{"compound": "Mg10Sb2Te7 (100) surface", "space_group": "C2", "method": "r²SCAN+rVV10", "surface energy [J/m²]": 0.5}
{"compound": "Cs2Pt4Ge3Si", "space_group": "P-4m2", "system": "(001) surface", "method": "RPBE", "surface energy [J/m²]": 0.2}
{"compound": "Mg2NiO4", "space_group": "Cmmm", "system": "(010) surface, no spin", "method": "r²SCAN", "surface energy [J/m²]": 1.3}
{"compound": "Ta26C27 (10-11) surface", "space_group": "R-3m", "method": "r²SCAN", "surface energy [J/m²]": 2.3}